Computed values

Calculations on a T-phase (P42/nmc) Hf0.5Zr0.5O2 (110) film with 6 layers of metal ions and vacuum on both sides (4 H2O adsorbed on each side of the slab per 26 Å² cell, Hf and Zr on alternating planes, indexed to a 3.6 × 3.6 × 5.2 Å bulk cell) with HSE06 on r2SCAN+rVV10 geometries (remark: not checked against measurements) yield an energy with respect to the bulk monoclinic (P21/c) phase and isolated H2O at 0 K of -91.2 meV per cation and a bulk energy of the parent phase with respect to monoclinic P21/c bulk of 124.8 meV per cation.